monoclinic HfO₂, Fᵢ-Hᵢ associate, charge +1, spin 1/2, about C1 symmetry, nucleus: Hf with 7 O at 2.07 to 2.20 Å, 2.17 Å from the atom with the most spin by r²SCAN on HSE06 geometries (remark: the isotropic part lacks core polarization) -> ¹⁷⁷Hf isotropic hyperfine parameter a_iso -18.7 MHz, axial part (A∥ − A_iso)/2 of the ¹⁷⁷Hf hyperfine tensor -0.77 MHz